{"formula": "cubic scandium sesquioxide", "case": "substitutional Re on the Sc site, Wyckoff 8a site, 6-fold coordinated by O, mean neighbour distance 2.12 Å", "xc": "DD-RSH-CAM", "distance from the Re atom to its nearest neighbour, O (charge -2) [Å]": 2.24, "displacement of the Re atom from the lattice site (charge -2) [Å]": 0.21}